Crystal & System & Method & Remark & ²⁵Mg Fermi contact term a$_{iso}$ [MHz] & b(²⁵Mg) = (A∥ − a)/2 [MHz] \\
\hline
rock-salt MgO & Co substituting for Mg (Co$_{Mg}$), charge -1, spin 1, about Oh symmetry, nucleus: Mg with 6 O at 2.01 to 2.11 Å, 4.22 Å from the atom with the most spin, mean of 6 alike & r2SCAN on HSE06 geometries & the isotropic part lacks core polarization & -1.13 & -0.13 \\